DFT results

Fe3Ni3Ga2 (Pmmm) | DFT-r2SCAN | elastic tensor component C11 235 GPa | elastic tensor component C12 135 GPa | elastic tensor component C13 171 GPa | elastic tensor component C22 246 GPa | elastic tensor component C23 144 GPa | elastic tensor component C33 226 GPa
Pd5Cu2Sn (I4/mmm) | DFT-r2SCAN (remark: elastically unstable) | elastic tensor component C11 144 GPa | elastic tensor component C12 186 GPa | elastic tensor component C13 157 GPa | elastic tensor component C33 203 GPa | elastic tensor component C44 86.3 GPa | elastic tensor component C66 105 GPa
TiTa4W3 (Pmmm) | DFT-r2SCAN | elastic tensor component C44 79.0 GPa | elastic tensor component C55 72.7 GPa | elastic tensor component C66 73.7 GPa
Li8NbO6 (P-1) | DFT-r2SCAN | elastic tensor component C24 -0.7 GPa | elastic tensor component C25 -23.1 GPa | elastic tensor component C26 -3.7 GPa | elastic tensor component C34 2.5 GPa | elastic tensor component C35 -11.4 GPa | elastic tensor component C36 3.1 GPa